Relaxed structures from a DFT study of F on O's site next to N on O's site in SnO2 (P42/mnm)

They can include metastable forms, forms that only their symmetry keeps from distorting, and reference structures, such as a clean host or a free molecule. Many lattices were held, and may come from another functional. Learned potentials proposed many of the starting structures, and made any amorphous part.

A supercell with the defect (1 F, 1 N, 46 O and 24 Sn atoms), relaxed in r2SCAN:
72
Lattice="0 0 -9.602 -9.5191 0 3.2007 4.7596 9.5191 0" pbc="T T T"
O -0.905 0.937 -7.98
Sn -2.382 2.385 -8.001
O 0.878 3.791 -8.02
O -0.908 5.698 -8
Sn 2.355 7.107 -8.02
O 0.908 8.568 -8.004
O -6.184 3.356 -6.474
Sn -9.499 0.022 -6.393
O -3.293 1.438 -6.403
O -8.023 1.475 -6.357
O -1.456 3.304 -6.405
Sn 0.007 4.742 -6.401
Sn -4.727 4.8 -6.412
O -3.284 6.245 -6.407
O 1.456 6.186 -6.399
O 3.233 8.031 -6.402
O -1.46 8.075 -6.392
Sn 4.656 9.424 -6.402
Sn 0.004 9.508 -6.4
O -5.704 0.898 -4.814
O -0.906 0.941 -4.823
Sn -2.384 2.391 -4.805
Sn -7.023 2.497 -4.846
O 0.874 3.787 -4.783
O -3.815 3.854 -4.829
O -5.657 5.726 -4.828
O -0.914 5.691 -4.801
Sn -2.378 7.135 -4.792
Sn 2.354 7.112 -4.781
O -3.839 8.604 -4.778
O 0.916 8.579 -4.793
Sn -4.766 0.013 -3.201
F -8.115 1.386 -3.199
O -3.294 1.447 -3.203
N -6.243 3.307 -3.2
O -1.473 3.305 -3.2
Sn -4.795 4.731 -3.2
Sn -0.013 4.752 -3.196
O -3.32 6.206 -3.201
O 1.463 6.194 -3.178
O -1.462 8.069 -3.199
O 3.299 8.099 -3.211
O -5.705 0.899 -1.588
O -0.888 0.959 -1.599
Sn -2.386 2.384 -1.598
Sn -7.024 2.497 -1.555
O -3.818 3.85 -1.573
O 0.901 3.81 -1.6
O -5.657 5.728 -1.572
O -0.93 5.684 -1.601
Sn -2.384 7.138 -1.61
Sn 2.398 7.164 -1.602
O -3.841 8.607 -1.623
O 0.923 8.592 -1.607
Sn -9.502 0.026 -0.008
O -3.293 1.439 0.005
O -8.023 1.476 -0.042
O -1.463 3.3 0.002
Sn -4.727 4.799 0.011
Sn -0.013 4.754 -0.004
O -3.284 6.244 0.007
O 1.462 6.197 -0.023
O -1.457 8.071 -0.012
O 3.295 8.1 0.01
Sn 0.002 9.512 -0.001
O -6.185 3.356 0.073
O -5.678 0.925 1.601
Sn -7.146 2.37 1.601
O -3.803 3.863 1.601
O -5.639 5.747 1.601
Sn -2.355 7.162 1.6
O -3.814 8.629 1.599

A supercell with the defect (1 F, 1 N, 46 O and 24 Sn atoms), relaxed in HSE06:
72
Lattice="0 0 -9.602 -9.5191 0 3.2007 4.7596 9.5191 0" pbc="T T T"
O -0.906 0.931 -7.981
Sn -2.381 2.386 -8.001
O 0.882 3.801 -8.02
O -0.908 5.696 -8.001
Sn 2.356 7.107 -8.02
O 0.908 8.572 -8.003
O -6.182 3.352 -6.473
Sn -9.5 0.022 -6.393
O -3.291 1.441 -6.403
O -8.021 1.48 -6.358
O -1.456 3.302 -6.405
Sn 0.008 4.744 -6.402
Sn -4.725 4.801 -6.412
O -3.282 6.247 -6.407
O 1.456 6.189 -6.399
O 3.232 8.027 -6.402
O -1.462 8.073 -6.392
Sn 4.653 9.42 -6.401
Sn 0.004 9.508 -6.4
O -5.698 0.899 -4.815
O -0.908 0.935 -4.824
Sn -2.384 2.392 -4.805
Sn -7.019 2.5 -4.849
O 0.879 3.799 -4.782
O -3.818 3.855 -4.829
O -5.66 5.719 -4.829
O -0.915 5.688 -4.801
Sn -2.379 7.134 -4.791
Sn 2.354 7.111 -4.779
O -3.845 8.603 -4.778
O 0.915 8.582 -4.792
Sn -4.766 0.014 -3.201
F -8.119 1.387 -3.198
O -3.292 1.451 -3.203
N -6.244 3.3 -3.201
O -1.473 3.303 -3.201
Sn -4.799 4.727 -3.199
Sn -0.013 4.752 -3.196
O -3.32 6.206 -3.2
O 1.462 6.2 -3.178
O -1.466 8.069 -3.2
O 3.299 8.094 -3.21
O -5.7 0.9 -1.588
O -0.887 0.956 -1.6
Sn -2.386 2.385 -1.598
Sn -7.02 2.501 -1.553
O 0.902 3.815 -1.6
O -3.82 3.851 -1.572
O -5.66 5.72 -1.572
O -0.929 5.681 -1.602
Sn -2.385 7.137 -1.61
Sn 2.398 7.164 -1.601
O -3.848 8.605 -1.622
O 0.923 8.596 -1.606
Sn -9.502 0.026 -0.008
O -3.291 1.443 0.005
O -8.021 1.48 -0.042
O -1.464 3.298 0.001
Sn -4.726 4.8 0.011
Sn -0.013 4.754 -0.004
O -3.282 6.246 0.008
O 1.462 6.202 -0.022
O -1.459 8.069 -0.013
O 3.294 8.096 0.009
Sn 0.003 9.512 -0.001
O -6.184 3.352 0.073
O -5.677 0.921 1.6
Sn -7.145 2.371 1.601
O -3.803 3.866 1.602
O -5.64 5.742 1.6
Sn -2.355 7.163 1.6
O -3.817 8.632 1.6

A supercell with the defect (1 F, 1 N, 46 O and 24 Sn atoms), relaxed in PBEsol:
72
Lattice="0 0 -9.602 -9.5191 0 3.2007 4.7596 9.5191 0" pbc="T T T"
O -0.892 0.947 -7.98
Sn -2.382 2.385 -8.001
O 0.866 3.777 -8.02
O -0.894 5.708 -7.999
Sn 2.355 7.106 -8.021
O 0.896 8.557 -8.005
O -6.195 3.365 -6.476
Sn -9.498 0.021 -6.393
O -3.282 1.428 -6.403
O -8.012 1.467 -6.354
O -1.468 3.314 -6.405
Sn 0.011 4.74 -6.402
Sn -4.726 4.8 -6.412
O -3.272 6.235 -6.407
O 1.468 6.176 -6.399
O 3.218 8.041 -6.402
O -1.47 8.083 -6.39
Sn 4.656 9.424 -6.402
Sn 0.004 9.507 -6.4
O -5.696 0.905 -4.813
O -0.893 0.952 -4.824
Sn -2.384 2.392 -4.805
Sn -7.02 2.499 -4.846
O -3.828 3.845 -4.827
O 0.86 3.773 -4.783
O -5.643 5.737 -4.826
O -0.901 5.699 -4.801
Sn -2.377 7.133 -4.791
Sn 2.354 7.11 -4.78
O -3.848 8.594 -4.778
O 0.905 8.569 -4.792
Sn -4.765 0.012 -3.201
F -8.098 1.381 -3.199
O -3.285 1.44 -3.204
N -6.261 3.326 -3.2
O -1.485 3.314 -3.199
Sn -4.796 4.731 -3.199
Sn -0.013 4.75 -3.196
O -3.311 6.196 -3.201
O 1.475 6.184 -3.177
O -1.471 8.077 -3.199
O 3.288 8.109 -3.212
O -5.697 0.907 -1.59
O -0.875 0.969 -1.599
Sn -2.387 2.383 -1.598
Sn -7.022 2.5 -1.555
O -3.832 3.84 -1.574
O 0.889 3.798 -1.6
O -5.643 5.739 -1.573
O -0.92 5.691 -1.601
Sn -2.385 7.137 -1.61
Sn 2.4 7.165 -1.602
O -3.851 8.598 -1.623
O 0.914 8.585 -1.608
Sn -9.502 0.026 -0.009
O -3.284 1.43 0.005
O -8.012 1.467 -0.046
O -1.474 3.308 0.001
Sn -4.727 4.799 0.012
Sn -0.013 4.753 -0.003
O -3.273 6.235 0.008
O 1.474 6.187 -0.025
O -1.467 8.079 -0.014
O 3.283 8.111 0.011
Sn 0.002 9.511 -0.001
O -6.196 3.365 0.075
O -5.668 0.931 1.602
Sn -7.151 2.365 1.601
O -3.812 3.856 1.601
O -5.624 5.76 1.601
Sn -2.353 7.162 1.601
O -3.822 8.623 1.599

A supercell with the defect (1 F, 1 N, 46 O and 24 Sn atoms), relaxed in RPBE:
72
Lattice="0 0 -9.602 -9.5191 0 3.2007 4.7596 9.5191 0" pbc="T T T"
O -0.864 0.978 -7.979
Sn -2.381 2.383 -8.001
O 0.835 3.736 -8.022
O -0.864 5.736 -7.997
Sn 2.356 7.105 -8.021
O 0.87 8.527 -8.006
O -6.226 3.4 -6.479
Sn -9.496 0.02 -6.392
O -7.988 1.438 -6.352
O -3.257 1.398 -6.403
O -1.497 3.346 -6.405
Sn 0.017 4.733 -6.402
Sn -4.726 4.8 -6.412
O 1.494 6.146 -6.399
O -3.242 6.202 -6.408
O -1.495 8.113 -6.389
O 3.189 8.075 -6.402
Sn 4.656 9.426 -6.402
Sn 0.005 9.507 -6.4
O -5.672 0.934 -4.809
O -0.866 0.982 -4.825
Sn -2.383 2.391 -4.805
Sn -7.018 2.504 -4.844
O 0.828 3.732 -4.781
O -3.859 3.809 -4.828
O -0.871 5.727 -4.803
O -5.611 5.774 -4.825
Sn -2.374 7.13 -4.791
Sn 2.356 7.108 -4.78
O 0.881 8.539 -4.792
O -3.869 8.565 -4.779
Sn -4.762 0.008 -3.201
F -8.06 1.345 -3.199
O -3.261 1.41 -3.204
O -1.514 3.346 -3.199
N -6.303 3.376 -3.2
Sn -4.796 4.732 -3.2
Sn -0.013 4.749 -3.197
O 1.505 6.15 -3.176
O -3.282 6.162 -3.201
O -1.494 8.104 -3.199
O 3.265 8.138 -3.212
O -5.674 0.935 -1.593
O -0.85 0.997 -1.599
Sn -2.386 2.381 -1.598
Sn -7.02 2.506 -1.557
O -3.862 3.804 -1.574
O 0.86 3.766 -1.601
O -0.892 5.721 -1.602
O -5.61 5.775 -1.574
Sn -2.384 7.135 -1.61
Sn 2.403 7.164 -1.601
O -3.873 8.569 -1.622
O 0.89 8.552 -1.606
Sn -9.5 0.026 -0.009
O -7.988 1.438 -0.048
O -3.258 1.399 0.005
O -1.503 3.34 0
Sn -4.726 4.798 0.012
Sn -0.012 4.752 -0.003
O -3.241 6.2 0.009
O 1.503 6.153 -0.025
O -1.491 8.109 -0.014
O 3.26 8.14 0.012
Sn 0.002 9.512 -0.002
O -6.227 3.4 0.078
O -5.643 0.963 1.602
Sn -7.154 2.362 1.601
O -3.839 3.824 1.601
O -5.592 5.795 1.601
Sn -2.349 7.161 1.601
O -3.842 8.594 1.599
